Calculated properties

Formula  Symmetry  System  Functional  Remark  Substitution energy E_sub [eV]
Mg3Cd3S4Te2  P3m1  Br substituting for Te (next to 3 Cd and 1 Mg), 1 in 8  DFT-r2SCAN  doubtful  0.1
S₂Se₄Sn₂Ti  Cm  Se-site Bi (Bi_Se) (site 1 of 4), 1-in-12 replacement  PET-OMat-S+D3(BJ) (machine-learned potential)  -  0.7
β-B₃Si  -  Si-site Rh (Rh_Si) (site 1 of 2), 1-in-8 replacement  r²SCAN+rVV10  -  1.3
Al₅As₄Sb  Cm  As-site Si (Si_As) (site 2 of 2), 1-in-12 replacement  DFT-r2SCAN  doubtful  2.3
1T-titanium disulfide  -  Ti-site Fe (Fe_Ti), 1-in-9 replacement  rVV10  -  3.5
GaMg₂  P6̄2m  Mg-site Sn (Sn_Mg) (13-fold site), 1-in-18 replacement  DFT-HSE06  -  0.5
Ca5In  P4/mmm  Pb substituting for In, 1 in 4  DFT-HSE06  doubtful  -0.3
Ni₃Ta₂Zn  P6₃/mmc  Ta-site vanadium, 1-in-12 replacement  DFT-HSE06  doubtful  -2.8
Cu2Sb-type manganese aluminum germanide  P4/nmm  Al-site Li (Li_Al), 1-in-8 replacement  DFT-r2SCAN  -  0.0
GeSi₇  Pmn2₁  Ge-site P (P_Ge), 1-in-4 replacement  DFT-r2SCAN  doubtful  0.3
GaInS₃  P6₁  In-site Cd (Cd_In), 1-in-6 replacement  DFT-PBEsol  -  1.4
Ga₂Pt₂Zn  P3̄m1  Zn-site Ag (Ag_Zn), 1-in-6 replacement  WC  doubtful: it includes the strain energy of another functional's geometry  1.1